{"compound": "KMgFe(PO4)2", "space_group": "P21/c", "method": "r2SCAN+U", "energy above hull (E_hull) [meV/atom]": 0.0, "ρ [g cm⁻³]": 3.07}